| crystal | symmetry | method | remark | K_0 [GPa] |
|---|---|---|---|---|
| TaPtCu2 | Pmmn | EAM (force field) | - | 192 |
| Hf₂ZrO | Cc | MACE-MPA-0 (machine-learned potential) | - | 163 |
| Co2As | I4/mmm | PBEsol | - | 206 |
| Pd₄In₂SnSb | Pm | MACE-MPA-0 (machine-learned potential) | doubtful: it relaxed to a cell whose proportions differ from the given one's by over 8% | 74 |